Computed values

| crystal | space group | system | method | remark | result | measured |
|---|---|---|---|---|---|---|
| MnFe2B | No. 62 | (201) slab | DFT-r2SCAN | - | surface energy σ 2.57 J/m² | - |
| CrZr2VN4 | No. 166 | - | DFT-r2SCAN | - | volumetric mass density 6.69 g/cm³; energy above the convex hull of competing phases 79 meV per atom; atomisation energy per atom 6.29 eV atom⁻¹; total density of states (TDOS) at EF 0.15 per eV per atom | - |
| K3O | No. 193 | - | r2SCAN+rVV10 | - | ΔEf -0.86 eV atom⁻¹ | - |
| CaCdS2 | No. 166 | - | r2SCAN+rVV10 | - | volumetric mass density 4.21 g/cm³; energy above the convex hull of competing phases 42 meV per atom; atomisation energy per atom 4.01 eV atom⁻¹ | - |
| tetragonal WO3 | No. 129 | - | DFT-HSE06 | - | computed minimum direct band gap 1.74 eV | WO3 (P21/c): smallest direct gap 3.5 eV (direct optical gap, photoelectrochemical) |
| AgNpO4 | No. 14 | - | DFT-HSE06 | - | computed minimum direct band gap 2.50 eV | - |
| Sc2Os | No. 62 | (100) slab | DFT-r2SCAN | perhaps lowered by a distortion | surface energy σ 1.33 J/m² | - |
| Zr2WRe3 | No. 166 | (11-20) slab | DFT-r2SCAN | - | surface energy σ 3.05 J/m² | - |
| MnW7Se15Br | No. 8 | - | r2SCAN+rVV10 | the magnetic order is undecided | net spin moment 0.08 μB/atom | - |
| Lu6Ni3Zn2 | No. 139 | - | DFT-r2SCAN | - | volume 19.7 Å3/atom | - |
| Ti6V4Fe3Ir3Bi2 | No. 119 | - | DFT-r2SCAN | - | ΔEf -0.41 eV atom⁻¹ | - |
| CaCu3Al2 | No. 191 | - | DFT-r2SCAN | - | volume 16.1 Å3/atom | - |